{"compound": "PtAl2", "space_group": "Fm-3m", "system": "O_i, under 1 bar of O2, if no compound forms", "method": "PBEsol on rescaled r2SCAN geometries", "remark": "not checked against measurements; the lowest interstitial has a host atom off its site, which may take a high barrier to reach; in the undisturbed crystal it would dissolve less, bind to vacancies more strongly and perhaps move faster; beyond the dilute limit, so only a formal value", "log₁₀ solubility of O (O/host atomic ratio) at 100 °C": 27.4, "log₁₀ solubility of O (O/host atomic ratio) at 400 °C": 13.8, "log₁₀ solubility of O (O/host atomic ratio) at 800 °C": 7.6}
{"compound": "NbN", "space_group": "P-6m2", "system": "O_i, under 1 bar each of H2O and H2, if no compound forms", "method": "RPBE on rescaled r2SCAN geometries", "remark": "not checked against measurements", "log₁₀ solubility of O (O/host atomic ratio) at 100 °C": -41.8, "log₁₀ solubility of O (O/host atomic ratio) at 400 °C": -24.4, "log₁₀ solubility of O (O/host atomic ratio) at 800 °C": -16.2}